Crystal	Symmetry	Case	Functional	Remark	Result
trigonal Ca2MgAg3	P-3m1	Hf_Ca (site 2 of 3), 1 out of 12	HSE06	-	mean density of states in a window of roughly ±0.4 eV centred on EF 0.469 states/eV per atom
monoclinic NiCu6(0 0 1)	C2/m	7.5 Å thick	MEAM (force field)	-	surface energy γ 1.44 J/m^2
tetragonal MgZr5Zn4	P4/mmm	-	LDA	doubtful: it includes the strain energy of another functional's geometry	ΔEf -0.20 eV/atom
HfRuGa5	P4/mmm	neutral C interstitial, 28-atom cell, from the pure elements	PBEsol	-	E_form 1.49 eV
InAu2Sb	P-6m2	-	MS-B86bl	doubtful: it includes the strain energy of another functional's geometry	ΔEf -0.22 eV/atom
rhombohedral ScTi2VO6	R3	neutral Ti_i, supercell of 40 atoms	HSE06	doubtful	cell spin magnetic moment 4 Bohr magnetons; largest single-site spin moment (m_max) 2.445 Bohr magnetons
monoclinic WMoS3Te	Pm	-	PET-OMat-S+D3(BJ) (machine-learned potential)	-	ΔEf -0.76 eV/atom
tetragonal Zr2Ni2Ag(1 0 1)	P4/mbm	8.9 Å thick	PBEsol	-	mean density of states in a window of roughly ±0.2 eV centred on EF 0.891 states/eV per atom